First-principles data

formula  space group  case  method  remark  surface energy [J/m^2]
O6 Ru1 Sr2 Ta1  P2$_{1}$/c  (010)-oriented surface  r²SCAN  -  1.4
PbCdBr4  P212121  (211) surface  r2SCAN+rVV10  perhaps lowered by a distortion  0.3
C1 O32 Sc7 V7 Zr1  Cm  (20$\bar{1}$)-oriented surface  r²SCAN  -  0.6
Ca4 H12 Rh3  Im$\bar{3}$m  (110)-oriented surface  r²SCAN  -  0.9
CsCa3O  P4mm  (001) surface  r²SCAN  -  0.1
CsCl-type CsI  Pm-3m  (110) surface  r2SCAN+rVV10  -  0.2
farringtonite Mg3(PO4)2  P21/c  (031) surface  r²SCAN  -  1.0
Al2SeO6  P42/mnm  (100) surface  r²SCAN  -  1.2
N5 Ta2 V1  Cmcm  (110)-oriented surface  r²SCAN  -  0.9
Ce1 Pt12  I4/mmm  (101)-oriented surface  GGA-PBEsol  -  1.5
HfPt5Be  P4/mmm  (001) surface  r²SCAN  -  1.8
La1 Lu1 O3  Pnma  (100)-oriented surface  r²SCAN  -  1.2
CsK2B6O10Br  Cm  (001) surface  r²SCAN  may be polar  0.6
Hf1 N4 Sc5  C2/m  (11$\bar{2}$)-oriented surface  r²SCAN  -  1.4
Gd1 O8 Tl1 W2  I$\bar{4}$  (114)-oriented surface  r²SCAN  perhaps lowered by a distortion  0.4
O7 Y2 Zr2  Fd$\bar{3}$m  (110)-oriented surface  r²SCAN  -  1.3